First-principles data

Compound & Symmetry & Case & Theory & Remark & ¹³C Fermi contact term a [MHz] & b(¹³C) (where A∥ = a + 2b) [MHz] \\
\hline
4H-SiC & P63mc & As on Si's site next to interstitial C, 4H polytype, charge 0, spin 1/2, on the hexagonal site of Si, about Cs symmetry, nucleus: C with 1 C at 1.40 Å, 1 As at 1.77 Å and 3 Si at 1.98 to 2.22 Å, part of the defect and with the most spin & r²SCAN on HSE06 geometries & in a test radical the isotropic part was over 25% off the all-electron value & 80.6 & 47.9 \\